We ran DFT (r2SCAN) on the sulfur-sulfur pair (S$_\text{Ge}$–S$_\text{Ge}$) in diamond-cubic Ge (space group No. 227) (at the measured lattice, charge +2, D3d symmetry, atom: the other of the defect's two S, with 3 Ge as neighbours) and found that its ω$_{E}$ (stiffest axis, all other atoms clamped) is 269 cm-1, its second-highest vibrational wavenumber from the single-atom partial Hessian (all other atoms frozen) is 269 cm-1 and its lowest vibrational wavenumber from the single-atom partial Hessian (all other atoms frozen) is 193 cm-1.
We ran DFT (r2SCAN) on the vacancy-boron pair (Vac$_\text{C}$–B$_\text{Si}$) in beta-SiC (3C polytype, charge +1, C3v symmetry, atom: the defect's B, with 3 C as neighbours) and found that its ω$_{E}$ (stiffest axis, all other atoms clamped) is 748 cm-1, its second-highest vibrational wavenumber from the single-atom partial Hessian (all other atoms frozen) is 746 cm-1 and its lowest vibrational wavenumber from the single-atom partial Hessian (all other atoms frozen) is 605 cm-1.